{"compound": "gaseous SMe", "system": "name: methanethiyl radical", "method": "B2GP-PLYP-D3(BJ)//ωB97X-D3(BJ)", "first adiabatic ionization energy [eV]": 9.13, "adiabatic electron affinity (AEA) [eV]": 1.72}
{"compound": "gaseous TiCl2I", "system": "name: dichloroiodotitanium", "method": "CCSD(T)//ωB97X-D3(BJ)", "remark": "not checked against measurements; a large triples correction", "first adiabatic ionization energy [eV]": 8.52}
{"compound": "gaseous Cu(dmap)", "system": "name: (1-dimethylamino-2-propoxo)copper", "method": "r2SCAN-D4//ωB97X-D3(BJ)", "remark": "not checked against measurements", "first adiabatic ionization energy [eV]": 6.65, "electron affinity (vertical) [eV]": 0.42, "adiabatic electron affinity (AEA) [eV]": 0.65, "vertical detachment energy (VDE) of the anion [eV]": 0.96}
{"compound": "gaseous GeFI3", "system": "name: fluorotriiodogermane", "method": "B2GP-PLYP-D3(BJ)//ωB97X-D3(BJ)", "remark": "not checked against measurements", "first adiabatic ionization energy [eV]": 9.43, "adiabatic electron affinity (AEA) [eV]": 2.45}
{"compound": "gaseous BEtCl2", "system": "name: dichloro(ethyl)borane", "method": "r2SCAN-D4//ωB97X-D3(BJ)", "first adiabatic ionization energy [eV]": 9.97}
{"compound": "gaseous ZrCl2Br", "system": "name: bromodichlorozirconium", "method": "ωB97M-V//ωB97X-D3(BJ)", "remark": "not checked against measurements", "first adiabatic ionization energy [eV]": 7.84, "electron affinity (vertical) [eV]": 1.34}
{"compound": "gaseous AlCl3(PH3)", "system": "name: trichloro(phosphine)aluminium", "method": "B2GP-PLYP-D3(BJ)//ωB97X-D3(BJ)", "remark": "not checked against measurements; DFT may falsely share the charge between the ion's pieces", "first adiabatic ionization energy (cation fragmented but still loosely held together) [eV]": 9.91}
{"compound": "gaseous GeHBr", "system": "name: bromogermylene", "method": "CCSD(T)//ωB97X-D3(BJ)", "remark": "not checked against measurements", "first adiabatic ionization energy [eV]": 9.25, "electron affinity (vertical) [eV]": 1.22, "adiabatic electron affinity (AEA) [eV]": 1.40, "vertical detachment energy (VDE) of the anion [eV]": 1.52}
{"compound": "gaseous YFCl", "system": "name: chlorofluoroyttrium", "method": "ωB97M-V//ωB97X-D3(BJ)", "remark": "not checked against measurements", "first adiabatic ionization energy [eV]": 6.48}
{"compound": "gaseous MnI3", "system": "name: manganese triiodide", "method": "PBE0-D3(BJ)//ωB97X-D3(BJ)", "remark": "not checked against measurements", "adiabatic IE with rearrangement upon ionization [eV]": 8.54, "adiabatic electron affinity (AEA) [eV]": 4.38}
{"compound": "gaseous SeHEt", "system": "name: ethylhydridoselenium", "method": "r2SCAN-D4//ωB97X-D3(BJ)", "remark": "not checked against measurements", "first adiabatic ionization energy [eV]": 8.67}
{"compound": "gaseous MoCl4(NEt2)", "system": "name: tetrachloro(diethylamido)molybdenum", "method": "r2SCAN-D4//ωB97X-D3(BJ)", "remark": "not checked against measurements; the ion is at best metastable", "first adiabatic ionization energy [eV]": 7.85}